With r²SCAN, we obtain for Fe14AlSi in P4/mmm an average Bader volume of Fe of 11.9 Å³, an average Bader volume of Al of 7.5 Å³ and an average Bader volume of Si of 13.8 Å³.